Computed values

compound	system	method	remark	result
Al,Sc-codoped polar orthorhombic (Pca2_1) HfO₂ with Al on 3.12% and Sc on 3.12% of the cation sites and compensating vacancies on 1.56% of the O sites	stress-free, one quasi-random Hf30AlScO63 cell, uniform polarization reversal with the polar and spacer layers swapping roles	r²SCAN+rVV10	another path to the same state is lower	volume per cation site (at the transition state) 35.06 Å³; calculated band gap (at the transition state) 4.25 eV
GaN in the NaCl (B1) structure containing 8.33% magnesium and 8.33% silicon on the metal sites	stress-free, one quasi-random Ga40Mg4Si4N48 cell	r²SCAN+rVV10	-	volume per cation site 18.43 Å³